DFT results

## Cu₂FeAl₂ [I4/mmm]
MS-PBEl results
density of states N(E) averaged over approximately E_F ± 0.2 eV: 0.303 states/eV per atom

## CaWO4 [I41/a]
GW (G0W0@PBE) results
calculated lowest direct bandgap: 6.066 eV